DFT results

RPBE predicts that the (301) surface of Ni8Ir (I4/mmm) has a hydrogen adsorption energy calculated with the RPBE functional of -0.43 eV, an oxygen adsorption energy calculated with the RPBE functional of 0.33 eV and a DFT-RPBE ΔΔE_ads(H − O) of -0.76 eV.

r2SCAN+rVV10 gives the (102) surface of CsNO3 (Pnma) a surface energy per unit area of 0.27 J m⁻².

r2SCANh predicts that TlZn7Sc15HfO32 (Cm) has a density ρ of 4.92 g/cm3 and a decomposition energy (negative if stable) of 75 meV/atom.

r2SCAN predicts that Ba2Sc8Mg7Zr16C19 (R-3m) has a magnetic moment per atom of 0.00 μB per atom.

r2SCAN+U gives Ti2O3 (Immm) a largest local moment of 0.64 Bohr magnetons and a μ0M of 0.00 T.

r2SCAN gives the (110) surface of TiTa2N5 (Cmcm) a surface energy per unit area of 0.16 J m⁻².

r2SCAN+rVV10 gives Ba3UO6 (R-3) an E_form of -3.31 eV/atom. Measurements on Ba3UO6 (phase not stated) find a formation enthalpy of -3210.4 kJ/mol, or -3.3274 eV/atom (298.15 K, solution calorimetry).

r2SCAN gives TiAl2Ge (Cmcm) a calculated band-gap energy of 0.00 eV.

r2SCAN+rVV10 predicts that CsLiAl2Te2Se2 (C2/m) has a K0 of 16 GPa.

r2SCAN predicts that Mn2As2O7 (P21/c) has a magnetic moment per atom of 0.00 μB per atom.

r2SCAN gives Fe5NiAl4 (R3m) a density ρ of 6.11 g/cm3, a decomposition energy (negative if stable) of 92 meV/atom, an atomisation energy per atom of 4.47 eV/atom and an electronic DOS g(EF) of 0.58 per eV per atom.

r2SCAN+rVV10 predicts that the (210) surface of FeB-type ThSi has a surface energy per unit area of 1.40 J m⁻².